Mg-Sn compound MgSn$_{3}$ (I4/mmm), substitutional Ga on the Sn site (GaSn) (site 2 of 2), 1 in 24 by BEEF-vdW (remark: doubtful: it includes the strain energy of another functional's geometry) => ΔE$_{sub}$ -0.13 eV
Pb$_{3}$Se$_{2}$SnTe$_{2}$ (P4mm), substitutional In on the Sn site (InSn), 1 in 4 by DFT-HSE06 (remark: doubtful: it includes the strain energy of another functional's geometry) => ΔE$_{sub}$ 0.05 eV
CrTi3C2N2 (P4mm), P substituting for C (next to 1 Cr and 5 Ti), 1 in 8 by TM (remark: doubtful: it includes the strain energy of another functional's geometry) => ΔE$_{sub}$ 1.83 eV
ordered Hf$_{0.5}$Zr$_{0.5}$S$_{1.5}$Te$_{0.5}$ (P$\bar{3}$m1), substitutional Br on the S site (BrS) (site 3 of 3), 1 in 18 by r²SCAN+D3(BJ) => ΔE$_{sub}$ 0.34 eV
P$_{2}$S$_{6}$SbTl (P2$_{1}$), substitutional Br on the S site (BrS) (site 4 of 6), 1 in 24 by DFT-r2SCAN => ΔE$_{sub}$ 0.98 eV
ordered Hf$_{0.5}$Ti$_{0.5}$S$_{1.5}$Se$_{0.5}$ (Cm), substitutional N on the S site (NS) (site 6 of 6), 1 in 18 by rev-vdW-DF2 (remark: doubtful: it includes the strain energy of another functional's geometry) => ΔE$_{sub}$ 0.99 eV
Ti3Pt2Zn (Pmma), Zr substituting for Ti (next to 4 Pt, 4 Ti and 4 Zn), 1 in 12 by DFT-r2SCAN (remark: doubtful: it includes the strain energy of another functional's geometry) => ΔE$_{sub}$ 0.32 eV
CsCl-type CoSi (Pm$\bar{3}$m), substitutional Re on the Co site (ReCo), 1 in 16 by MACE-MPA-0 (machine-learned potential) => ΔE$_{sub}$ 0.83 eV
Fe$_{3}$O$_{4}$ (iron oxide) (I4$_{1}$/amd), substitutional Re on the Fe site (ReFe) (6-fold site), 1 in 12 by r²SCAN+rVV10 (remark: doubtful: it includes the strain energy of another functional's geometry) => ΔE$_{sub}$ 0.78 eV
double perovskite Ba$_{2}$NbO$_{6}$Yb, substitutional F on the O site (FO), 1 in 18 by DFT-PBEsol => ΔE$_{sub}$ 0.33 eV
Sr$_{2}$VNbO$_{6}$ (strontium vanadium niobium oxide) (C2/m), substitutional Lu on the Sr site (Lu$_{Sr}$), 1 in 6 by DFT-PBEsol => ΔE$_{sub}$ 0.72 eV
Y$_{2}$ZnO$_{4}$ (yttrium zinc oxide) (C2/m), substitutional Bi on the Y site (BiY) (site 2 of 2), 1 in 8 by DFT-r2SCAN => ΔE$_{sub}$ 6.99 eV
CsZn4As3 (P4/mmm), Rb substituting for Cs, 1 in 4 by DFT-HSE06 (remark: doubtful: it includes the strain energy of another functional's geometry) => ΔE$_{sub}$ 0.12 eV
CaGe$_{2}$MnO$_{7}$ (C2), substitutional Pb on the Ge site (PbGe), 1 in 6 by LAK (remark: doubtful: it includes the strain energy of another functional's geometry) => ΔE$_{sub}$ 3.35 eV
Nb-Pd-Ag compound NbPd$_{14}$Ag (P4/mmm), substitutional Fe on the Pd site (FePd) (site 1 of 5), 1 in 28 by DFT-r2SCAN => ΔE$_{sub}$ -0.56 eV
Ti$_{3}$AlC (titanium aluminum carbide) (R$\bar{3}$m), substitutional W on the Al site (WAl), 1 in 7 by DFT-PBEsol => ΔE$_{sub}$ 1.86 eV